{"formula": "cobalt disilicide", "sg": "Fm-3m", "case": "cleavage along a (111) plane doped with Ni at Co sites, C1 fluorite type, Ni density 2.05 nm⁻² (1/4 planar primitive cells), cell kept neutral, split between atomic planes 1.53 Å apart, Si as the outermost layer on each side", "xc": "DFT (r2SCAN)", "remark": "not checked against measurements", "change in relaxed work of separation per Ni atom (bulk-to-surface segregation energy, negative if embrittling) [eV]": -0.11, "change in relaxed work of separation ΔW_sep/W_sep,0 relative to the pure crystal [%]": -1.1, "relaxed work of separation W_sep (both surfaces combined) [J m-2]": 3.32}